Simulation summary

## amorphous InGaZnO<sub>4</sub> with a low mass density of 5.24 g cm⁻³, O atom (bonded to 1 In, 1 Ga and 1 Zn; 3.57 Å from the defect) at interstitial H (charge -1; as a hydroxyl; nearest metals Zn at 2.3 Å, Zn at 2.6 Å, In at 2.9 Å, In at 3.0 Å and In at 3.3 Å)
HSE06 on r²SCAN geometries results
remark: such values missed their lab check; a learned potential made the glass; metals trap two of the electrons, and in HSE06 such forms are almost never as stable as charge +1
¹⁷O NMR quadrupolar coupling parameter C_Q: 5.52 MHz